Computed values

With PBEsol+SOC, we obtain for OsYGe₃ in I4mm, #107 a density of states within about 0.2 eV of the Fermi level of 0.359 states/eV per atom.

With PET-OMat-S+D3(BJ) (machine-learned potential), we obtain for Ga2Te5 in Cmc21 a formation energy of -0.2 eV/atom.

Calculations on Sn₃GeO₈ in R3̄, #148 with rev-vdW-DF2 yield a formation energy of -1.7 eV/atom.

With BEEF-vdW, we obtain for InGeTe₂ in R3̄m, #166 a volume of 30 Å³/atom.